First-principles data

Nb on Hf's site next to a vacancy of O in monoclinic HfO2 (space group P21/c) (charge -2, spin 1/2, on the O site with 4 Hf at a mean 2.20 Å, about C1 symmetry, nucleus: Hf with 6 O at 2.07 to 2.26 Å, 3.14 Å from the atom with the most spin) was studied in PBEsol on HSE06 geometries, where its net spin on the atom (in its Voronoi cell) equals 0.033 electrons.
A Sn substitutional on Hf (Sn_Hf) in hafnon (hafnium silicate) (total spin moment of 0 μB in the 0 charge state and 1 μB in the -1 charge state) was studied in DD-r2SCAN (remark: one charge is never the lowest (negative U); such values missed their lab check), where its relaxation energy (charge 0, from the geometry of charge -1) equals 1.50 eV, its Huang Rhys factor (charge 0, from the geometry of charge -1) equals 27, its effective phonon energy (charge 0, along the 0/-1 configuration coordinate) equals 51 meV, its relaxation energy (charge -1, from the geometry of charge 0) equals 1.53 eV, its Huang Rhys factor (charge -1, from the geometry of charge 0) equals 29 and its effective phonon energy (charge -1, along the 0/-1 configuration coordinate) equals 47 meV.
Within RPBE, the rearranged defect that replaces one Pd with C in PdSi (space group Pnma) (remark: not checked against measurements; a lower pair with a displaced host atom isn't counted) is found to have a formation energy relative to that of C's most stable site (extreme Pd-rich limit, where a native defect costs no energy) of 0.00 eV, a formation energy relative to that of C's most stable site (extreme Si-rich limit, where a native defect costs no energy) of 0.00 eV and a formation energy relative to that of C's most stable site (chemical potentials midway between their two extremes) of 0.00 eV.
silicon (space group Fd-3m) with a substitutional beryllium concentration of 1.5×10²¹ atoms/cm³ (3.12 at.%) (periodically doped with neutral impurities, r2SCAN cell parameters from before doping, excluding SOC) was studied in LAK on r2SCAN geometries (remark: not checked against measurements), where its dopant scattering potential for holes (rms matrix element times cell volume, between states 0.82 Å⁻¹ apart and 0.32 eV from the band edge) equals 130 eV Å³.
an interstitial H atom near the interface of a HfSiO4 layer on Si(001) (3.7 Å into the Si from interface 1, the upper (001) face of Si against HfSiO4, bonded to 2 Si at charge +1, bonded to 1 Si at charge -1, Fermi level at the VBM of Si, against H2 molecules) was studied in HSE06 hybrid DFT (remark: one site in one model; not checked against measurements), where its formation energy (charge 0) equals 1.50 eV.
Within r2SCAN on r2SCAN+rVV10 geometries, a Hf atom (in a molecule with no bond to the surface; bonded to 3 N and 5 C) of intact adsorbed HfCp(NMe2)3 on β-Si3N4(0001) with 6.0 NH2 and 6.0 NH per nm² (coverage 0.67 per nm²) is found to have a Bader charge of Hf (ground state) of 2.28 e, a Bader charge of Hf (with the core hole, counting its charge) of 2.23 e and an adsorbate's gain of Bader electrons with the core hole (which overstates the charge transfer) of 0.06.
Within DFT-LDA, perovskite-type SrHfO3 with 2 Er on the Hf sublattice and 1 vacancy on the O sublattice per 8 formula units (lowest-energy config. found, stress = 0, SG Pm, pseudocubic a ≤ b ≤ c, single domain, 0 K, const. strain) (remark: the same calculation in r2SCAN+rVV10 missed its lab check) is found to have a mean static permittivity of 26.4, a static permittivity along a of 30.9, a static permittivity along b of 23.8 and a static permittivity along c of 24.5.
Sn at the Ir(111)/TiN(111) coincidence interface with Ti-terminated TiN (solute coverage 1 atom per 1.02 nm², 16:13 coincidence cell, 13.9° rotation, TiN strained 0.8% and 0.8%) was studied in RPBE (remark: the same calculation in r2SCAN missed its lab check; an idealized interface, with no sites tried inside the TiN; the conductor would break within itself first), where its Rice-Wang change in the work of separation per solute atom (negative if embrittling) (solute on the Ir fracture surface) equals -1.83 eV.
Within rev-vdW-DF2, the transition state for diffusion of O into the Mo/Si-terminated tetragonal MoSi2(110) surface (weakest-bound atom of a 5.6 atoms/nm² O adlayer (3 per supercell), between its preferred adsorption site and its preferred subsurface site in the top 2.15 Å, others still adsorbed) (remark: the saddle leads to a state with another adatom moved) is found to have a largest displacement of a host atom (in the cell, from all its O atoms together) of 1.27 Å and a strain energy of the host lattice (in the cell, from all its O atoms together) of 1.67 eV.
A Cr substitutional on Si (Cr_Si) in sinoite (disilicon dinitride oxide) (charge 0, spin 1, about C1 symmetry, nucleus: Si with 1 O at 1.62 Å and 3 N at 1.71 to 1.73 Å, 3.14 Å from the atom with the most spin) was studied in DD-PBE0 on HSE06 geometries, where its net spin on the atom (in its Voronoi cell) equals 0.007 electrons.
Within r2SCAN+rVV10, a shorted capacitor of polar (Pca21) ZrO2 (001) between Cr(110) electrodes (8 cation planes thick, bcc Cr strained to fit the film, abrupt single-domain model, polarization counted from cubic fluorite, at the interface that the polarization points toward) (remark: not checked against measurements) is found to have an areal density of contacts from the film's O to the electrode's Cr of 16.3 per nm², a shortest length of contacts from the film's O to the electrode's Cr of 1.92 Å, a mean length of contacts from the film's O to the electrode's Cr of 2.06 Å, an areal density of contacts from the film's Zr to the electrode's Cr of 40.0 per nm², a shortest length of contacts from the film's Zr to the electrode's Cr of 2.62 Å and a mean length of contacts from the film's Zr to the electrode's Cr of 3.16 Å.
Within r2SCAN ΔSCF, a Hf atom (bonded to 7 O at 2.15 to 2.28 Å and 1 N at 2.19 Å; bonded to the added N; 3.1 Å into the monoclinic HfO2(010) from the electrode's outer plane) at N on O's site (2.1 Å into the monoclinic HfO2(010) from the electrode's outer plane) in a stack of m-HfO2(010) with TiN(001) top and bottom electrodes and 3.7 additional O atoms per nm² (remark: atoms' shifts narrowly missed their lab check; one small model of the interface; the shift's zero is unsure by a few tenths of an eV; the frozen core made Hf's shifts 21% too large in test molecules) is found to have a core-level Hf 4f binding-energy shift (relative to the mean line 3 to 5.5 Å from the metal in the monoclinic HfO2(010) without the defect) of 0.06 eV.
Within HISS, a C substitutional on Al (C_Al) in alpha-alumina (μ_tot(q = -1) = 0 μB, μ_tot(q = -2) = 1 μB, q = -1 in a metastable atomic configuration) (remark: it has rearranged away from the named sites; one charge is never the lowest (negative U); one vibration describes it poorly; such barriers missed their lab check, and real ones can be far lower) is found to have a Marcus capture barrier (hole capture at charge -2) of 1.41 eV.
A substitutional C dopant neighboring Co at an interstitial site (C_Si–Co_i) in diamond cubic silicon (space group Fd-3m, cubic) (total spin moment of 2 μB in the +1 charge state and 1 μB in the 0 charge state) was studied in HSE06 hybrid DFT (remark: the pair isn't bound at some charges; such values missed their lab check), where its emission width at 0 K (hole capture at charge 0) equals 0.15 eV.
A free-standing 0.82 nm diameter [100] nanowire of PtAl2 (space group Fm-3m) (18 atoms per repeat, as Al12Pt6) was studied in PBEsol on rescaled r2SCAN geometries (remark: this method missed its lab check on elements' work functions), where its work function equals 4.31 eV.
Within r2SCAN meta-GGA, a Ga atom (bonded to 4 O; 3.45 Å from the defect) at an O vacancy (charge 0; the missing O was bonded to 1 In and 2 Zn; nearest metals Zn at 1.6 Å, In at 1.6 Å, Zn at 1.9 Å, Ga at 3.4 Å and Ga at 3.6 Å) in amorphous phase of In-Ga-Zn-O with 1:2:1 cation stoichiometry (remark: such values missed their lab check; a learned potential made the glass) is found to have a quadrupole coupling C_Q of ⁷¹Ga of 21.9 MHz and a field-gradient asymmetry η of 0.81.
an Nb atom inserted into amorphous Ti47N33O20 (largest-void insertion with ionic relaxation, mean of the per-site values) was studied in RPBE on r2SCAN geometries (remark: the same calculation in r2SCAN missed its lab check; a learned potential made the glass; other atoms move most in some hops; the glass settled further at some sites; single hops understate the barrier to diffusion), where its barrier of the easiest single hop equals 1.40 eV and its solution energy at the easiest hop's saddle (against bulk Nb) equals 2.12 eV.
Within RPBE//rev-vdW-DF2, the surface reaction TiF4(ad) → TiF3(ad) + F(ad) on the Si termination of C54-TiSi2(111) in the presence of 5.9 preadsorbed I atoms per nm² (surface cell area 1.36 nm²) (remark: the layer has a lower arrangement that the search missed; the surface itself rearranges; a lower path, on which other bonds change too, may exist; DFT didn't follow the whole path; the reactant is unbound in this method, so this means little) is found to have an activation barrier from the adsorbed reactant of 3.06 eV.
An O atom (bonded to 1 In and 3 Zn; to 2 In and 2 Zn without the defect; 2.39 Å from the defect) at an O vacancy (charge +2; the missing O was bonded to 4 Zn; nearest metals Zn at 2.0 Å, Zn at 2.1 Å, Zn at 2.1 Å, Zn at 2.3 Å and Ga at 3.3 Å) in amorphous phase of In-Ga-Zn-O with 5:1:6 cation stoichiometry was studied in HSE06 on r2SCAN geometries (remark: such values missed their lab check; a learned potential made the glass), where its quadrupole coupling C_Q of ¹⁷O equals -1.85 MHz.
Within r2SCAN meta-GGA, vacancy-mediated Sb diffusion in rhodium aluminide (space group Pm-3m, cubic) (Al-site substitutional–vacancy pair, vacancy also on the Al site) is found to have a Bader charge of Sb (at the transition state) of 0.54 e, a magnetic moment of Sb (at the transition state) of 0 μB, a relaxation volume (at the transition state) of 9.1 Å³, a shortest Sb-Rh distance (at the transition state) of 2.59 Å and a shortest Sb-Al distance (at the transition state) of 3.02 Å.
Within binary-encounter-Bethe (BEB) theory on G0W0 levels//ωB97X-D3(BJ), gaseous SiF4(NH3) (name: amminetetrafluorosilicon) (remark: not checked against measurements) is found to have an electron energy at the peak of the ionization cross section of 108 eV.
Cl at an interstitial site (Cl_i) in hafnium (space group P63/mmc, hexagonal) (HCl and H2 partial pressures of 1 bar each, compound formation neglected) was studied in PBEsol on rescaled r2SCAN geometries (remark: not checked against measurements), where its log10 of the solubility in Cl atoms per host atom (100 °C) equals -8.3, its log10 of the solubility in Cl atoms per host atom (400 °C) equals -7.0 and its log10 of the solubility in Cl atoms per host atom (800 °C) equals -6.3.
Within r2SCAN+rVV10, the reaction AlMe3 → AlMe2* + Me* (dissociative adsorption) on bare Cu2O(111) (1.24 nm² supercell) (remark: the reference surface relaxed to a lower form; the saddle covers only part of the step) is found to have a zero-point correction to the activation barrier (from the adsorbed state) of -0.03 eV and a zero-point correction to the transition-state energy (relative to the separated reactants) of -0.03 eV.
An N atom (bonded to 2 C and Si, and to Zn of the surface; one of 2 alike) of intact adsorbed SiMe2(NMe2)2 on hydroxylated wz-ZnO(0001) (5.6 μ-OH nm⁻²) (surface concentration Γ = 0.92 nm⁻²) was studied in PBEsol ΔSCF on r2SCAN+rVV10 geometries (remark: its lab check passed, but had no case like this; the slab has an unscreened polarization field; the slab's own field lowers the top's lines by roughly 0.2 eV against the substrate's; a bond of the surface opens), where its core-level N 1s binding energy (from the vacuum level of the adsorbate-free surface, calibrated to one measured line) equals 402.44 eV.